When the reaction Ti-O + H2O → Ti-OH + H-O of one molecule with one Ti-O bond in amorphous TiSi2O6 (at one 1.8 Å bond picked as typical, with the attacked Ti bonded to 5 O, and the leaving O to 1 Si and 1 Ti at an angle of 123° to the bond) is calculated with transition-state theory on r²SCAN+rVV10 (remark: not checked against measurements; a learned potential made the glass; other bonds change too; may be several orders of magnitude too high; the search is unsure in glasses with a metal; includes the molecule's move from another atom, where it may react more easily; rough, as the saddle's unstable mode wasn't resolved; the attacked bond doesn't fully break; a higher saddle may lie on the way; no tunnelling or back reaction), the decadic logarithm of the rate coefficient in s⁻¹ for a molecule in the site neighbouring the bond at 25 °C is -5.8.

When the third transition state in the aqueous cleavage of the Ge-Ge bond of Ge(GeH3)F2-GeH3 (a cluster model of germanium) by HF2⁻ (3 further explicit waters, etchant at 1 mol/L, associative path; at this point: 2 H transfers) is calculated with B3LYP-D4/C-PCM, the distance between the central Ge and the leaving Ge is 5.756 angstrom and the modulus of the imaginary frequency ω$_{i}$ is 128 cm-1.

We ran r2SCAN on a Ga atom (neighbours O at 1.87, 1.94, 2.00, 2.00 and 2.03 Å; nearest metal Ga at 2.95 Å; 1.85 Å from the defect) at an O vacancy (charge +1; the missing O was bonded to 3 Ga; nearest metals Ga at 1.8 Å, Ga at 1.9 Å, Ga at 2.1 Å, Zn at 2.7 Å and Ga at 3.6 Å) in amorphous In-Ga-Zn-O (In:Ga:Zn = 1:2:1) (remark: a learned potential made the glass; this form is never the stable one in HSE06) and found that its integrated s spin density within the atom's PAW sphere is 0.003 electrons, its n$_{p}$↑ − n$_{p}$↓ within the atomic PAW sphere is 0.009 electrons and its d spin density integrated over the atom's PAW sphere is 0.009 electrons.

We ran collision-limit rate theory on PW6B95-D3(BJ)//ωB97X-D3(BJ) on Al(CH$_{3}$)$_{2}$Cl + Zn(C$_{2}$H$_{5}$)$_{2}$ → Al(C$_{2}$H$_{5}$)(CH$_{3}$)$_{2}$ + Zn(C$_{2}$H$_{5}$)Cl (gas-phase ligand exchange) (remark: not checked against measurements; no saddle was found, and the real rate may be far lower) and found that its upper limit to log₁₀ k at 100 °C (high-pressure limit, k in cm³ molecule⁻¹ s⁻¹) is -11.0, its upper limit to log₁₀ k at 200 °C (high-pressure limit, k in cm³ molecule⁻¹ s⁻¹) is -10.7, its upper limit to log₁₀ k at 300 °C (high-pressure limit, k in cm³ molecule⁻¹ s⁻¹) is -10.4 and its upper limit to log₁₀ k at 400 °C (high-pressure limit, k in cm³ molecule⁻¹ s⁻¹) is -10.3.

We ran r²SCAN+rVV10 on one H2 molecule in a-SiO$_{2}$ (normal density, bond-switching model) (lowest-energy site in one cell, centered 2.99 Å from the nearest atom of the pristine glass, shortest contact H–O 2.64 Å) (remark: not checked against measurements; the glass is a bond-switching model) and found that its solution energy E$_{sol}$ (gas-phase reference, negative = bound) is -0.13 eV and its zero-point energy correction to the solution energy is 0.06 eV.

When the reaction [C4H10O3P]H* + Hf(NMe2)4 → [C4H10O3P]Hf(NMe2)3* + HNMe2 (Hf(NMe2)4 = tetrakis(dimethylamido)hafnium) at a full inhibitor layer of butylphosphonic acid (bound by BuPO3H2 → PC4H10O3* + ½ H2; 5.4 per nm²) on clean (110) facet of W (1.48 nm² supercell, gas pressure 10 Pa) is calculated with transition-state theory on rev-vdW-DF2//r²SCAN+rVV10 (remark: not checked against measurements; from a constrained structure, not a true saddle; the final products' energy is unknown; with estimated vibrations), the log10(net TOF / s⁻¹) at 150 °C, without competing reactions is -61.6, the log10(net TOF / s⁻¹) at 250 °C, without competing reactions is -51.2 and the log10(net TOF / s⁻¹) at 350 °C, without competing reactions is -44.0.

When an Al atom (bonded to 2 C and Cl, and to N of the surface) of intact adsorbed AlMe2Cl on bare TiN(100) (coverage 0.86 per nm²) is calculated with PBEsol ΔSCF on r²SCAN+rVV10 geometries (remark: not checked against measurements), the Al 2p3/2 binding energy shift relative to Al bonded to 2 C and Cl in gas-phase AlMe2Cl, with the work function of the adsorbate-free surface added is -3.63 eV.

We ran HSE06 on WCoP in Pnma, No. 62 (structure optimized with r2SCAN, axes chosen so that c > a > b) and found that its ballistic conductance per unit area across the (111) plane is 0.344 ×10¹⁵ S/m².

We ran LDA on rescaled PBEsol geometries on the (11$\bar{2}$6) surface of Ru in P6$_{3}$/mmc, No. 194 (miscut from (0001), without reconstruction) (remark: not checked against measurements) and found that its surface energy per unit area is 3.83 J/m².

We ran r²SCAN+rVV10 on Mn (single atom) / free-standing pristine 1L 1T-PtSe$_{2}$ (as adsorbed) and found that its net atomic charge of Mn from Bader analysis is 1.03 e, its Hirshfeld spin moment of Mn is 4.41 μ_B, its net magnetic moment (spin) is 5 μ_B, its shortest Mn-Se distance is 2.40 angstrom and its shortest Mn-Pt distance is 2.49 angstrom.

When (1-ethyl-1,4-cyclohexadiene)(ethylbenzene)ruthenium adsorbed on a full inhibitor layer of butanal (bound by butanal → C4H8O*; 0.9 per nm²) on a-Si$_{3}$N$_{4}$ surface bearing 4.3 NH$_{2}$ groups and 4.3 NH groups per nm² (supercell area of 1.16 nm²) is calculated with transition-state theory on rev-vdW-DF2//r²SCAN+rVV10 (remark: not checked against measurements; one patch of a glass that a learned potential made; the slab has a lower form; with estimated vibrations), the Arrhenius parameter E$_{a}$ of molecular desorption at 250 °C is 0.82 eV, the log10 of the rate coefficient for molecular desorption in s⁻¹ at 150 °C is 9.2, the log10 of the rate coefficient for molecular desorption in s⁻¹ at 250 °C is 11.1 and the log10 of the rate coefficient for molecular desorption in s⁻¹ at 350 °C is 12.4.

We ran DD-r²SCAN on manganese at the lanthanum position (Mn$_{La}$) in A-La$_{2}$O$_{3}$ (net magnetization 1 μB (q = +3), 2 μB (q = +2)) (remark: the spin is unsure; may be a broken-symmetry spin state; such values missed their lab check) and found that its free-to-bound emission linewidth at 0 K (electron capture in charge state +3) is 0.47 eV.

When the reaction CH3C(N)NCH2O* → CH3C(N)NCHO* + H* on Cu(111) is calculated with RPBE//rev-vdW-DF2, the energy barrier for the surface reaction from the adsorbed initial state is 0.78 eV.

When H$_{2}$S on the fluorinated (0001) surface of wurtzite ZnO, bridging F density 5.6 nm⁻² (molecularly adsorbed at 0.92 per nm²) is calculated with ωB97M-V//r²SCAN+rVV10 (remark: not checked against measurements; the slab has an unscreened polarization field; at best metastable, as a reacted form is lower in r2SCAN+rVV10), the electronic adsorption energy ΔE$_{ads}$, exothermic negative is -0.74 eV.

When one Cu atom on free-standing pristine graphene, at 4% biaxial tension (at the top of the penetration barrier) is calculated with r²SCAN+rVV10, the vertical distance from the sheet midplane is 0.12 angstrom, the net atomic charge of Cu from Bader analysis is 0.74 e, the Hirshfeld spin moment of Cu is 0.30 μ_B, the net magnetic moment (spin) is 1 μ_B, the shortest Cu-C distance is 1.81 angstrom and the sheet distortion energy (E$_{dist}$) is 10.10 eV.

When polar orthorhombic (Pca21) HfO2 with Sr on 6.25% of the cation sites and compensating vacancies on 3.12% of the O sites ((001) film at +2% biaxial strain, one quasi-random Hf30Sr2O62 cell, single domain, axis 1 the long one and 3 along the polarization as counted from fluorite) is calculated with PBEsol (remark: not checked against measurements), the e33 is -1.93 C m⁻², the e31 is -2.72 C m⁻², the e32 is -2.02 C m⁻², the e15 is -0.72 C m⁻² and the e24 is 0.28 C m⁻².

We ran rev-vdW-DF2 on SiCl$_{2}$F adspecies on the Si termination of tetragonal MoSi$_{2}$(112) and found that its shortest bond from adsorbate Si to surface Si is 2.34 angstrom, its d_F–Si of the adsorbed species is 1.60 angstrom and its d_Si–Cl of the adsorbed species is 2.07 angstrom.

We ran transition-state theory on PBEsol on an isolated Ru atom adsorbed at the B-type ledge of Pt(111) (triangular microfacet geometry) (remark: the same calculation in r2SCAN+rVV10 missed its lab check on barriers) and found that its downhill hop rate across the step edge, per path, 25 °C is 4.7 s⁻¹, its downhill hop rate across the step edge, per path, 100 °C is 1100 s⁻¹, its downhill hop rate across the step edge, per path, 250 °C is 570000 s⁻¹ and its downhill hop rate across the step edge, per path, 400 °C is 1.8e+07 s⁻¹.

We ran ωB97X-D3(BJ) on gaseous SiCl2(NiPr2)⁻ (singlet, anion of: dichloro(diisopropylamido)silicon) and found that its Si–Cl distance (center to ligand) is 2.238 angstrom, its Si–N separation is 1.766 angstrom, its Cl–Si–Cl angle is 94 ° and its angle subtended at Si by Cl and N is 98 °.

When Ce-doped polar orthorhombic ZrO$_{2}$ (Pca2₁) with Ce on 6.25% of cation sites ((001) thin film, in-plane biaxial strain +1%, one Zr$_{30}$Ce$_{2}$O$_{64}$ quasirandom supercell, homogeneous ferroelectric switching along the polar/spacer layer-exchange path) is calculated with LDA (remark: the same calculation in r2SCAN+rVV10 missed its lab check; real films switch at far lower fields), the E$_{c}$ (intrinsic, max. path slope, forward) is 8.6 MV/cm and the homogeneous-switching coercive field from the path's steepest slope, backward is 8.6 MV/cm.

We ran G₀W₀@r²SCAN + r²SCAN relaxation energies on sodium at the boron position (Na$_{B}$) in c-BAs (remark: not converged with the cell's size; may be too deep; not checked against measurements) and found that its (+1/0) thermodynamic transition level above the valence band edge is 0.50 eV.

When the reaction ZrCpCl2* → ZrCpCl* + Cl* on Si-terminated ZrSi2(021) (axes c < a < b) is calculated with harmonic transition-state theory on r²SCAN+rVV10//rev-vdW-DF2 (remark: the same calculation in rev-vdW-DF2 missed its lab check on barriers), the log₁₀ of the forward rate constant k$_{f}$ (s⁻¹) at 200 °C is 3.3, the log₁₀ of the forward rate constant k$_{f}$ (s⁻¹) at 300 °C is 4.9, the log₁₀ of the forward rate constant k$_{f}$ (s⁻¹) at 400 °C is 6.1 and the 300 °C reverse rate constant per site at unit coverages, log10(k/s⁻¹) is 5.0.

We ran ωB97M-V//ωB97X-D3(BJ) on gaseous W(CO)5(N2)⁻ (in loosely held pieces, anion of: pentacarbonyl(dinitrogen)tungsten) and found that its spin multiplicity of the ground state is 2.

We ran rev-vdW-DF2 on Zn in place of one Co atom 4.1 Å below the Al/Co-terminated CoAl(110) surface (remark: this method missed its lab check on pure metals) and found that its ΔE for host + Zn(s) → host with Zn replacing one Co + Co(s, ferromagnetic) is 1.70 eV.